Computed values

WSi₂ (C11b) (211) twin boundary with As on Si sites, one Si atom replaced by solute per 0.85 nm² of GB, 2.0 Å from the boundary plane; DFT-r2SCAN (remark: not checked against measurements); E_seg relative to a substitutional site in bulk WSi₂ (negative if bound) -0.01 eV
B-for-Si substitution at the CSL interface of tetragonal WSi₂(110) and TiN(111) (Ti-terminated), substituting on the most open Si site, one solute atom per 0.71 nm², matched at 4:9 surface cells, rotated by 0.2°, TiN strained by 1.2% and 0.4%; DFT-r2SCAN (remark: not checked against measurements; an idealized interface, with no sites tried inside the TiN); E_seg relative to a substitutional site in bulk WSi₂ (negative if bound) -0.11 eV
Sb substituting for Si at the coincidence interface of tetragonal WSi2(110) with Ta-terminated WC-type TaN(0001), substituting on the most open Si site, one solute atom per 0.71 nm², matched at 4:9 surface cells, rotated by 0.2°, TaN strained by 3.1% and 2.3%; DFT-r2SCAN (remark: not checked against measurements; an idealized interface, with no sites tried inside the TaN); E_seg relative to a substitutional site in bulk WSi₂ (negative if bound) -0.60 eV
Si substituting for W at the coincidence interface of tetragonal WSi2(110) with Si-terminated 3C-SiC(111), antisite at an W site, 2.8 Å from the interface plane, 0.71 nm² of interface per antisite, matching 4:9 surface unit cells, rotated 0.2°, SiC at -1.7% and -2.5% strain; DFT-r2SCAN (remark: not checked against measurements; an idealized interface, with no sites tried inside the SiC); E_seg relative to a substitutional site in bulk WSi₂ (negative if bound) -2.14 eV